First-principles data

crystal  space group  functional  density [g/cm³]  energy above competing phases [meV/atom]  cohesive energy [eV/atom]
Cs5GdS4  I222  PBE  3.43  23  3.28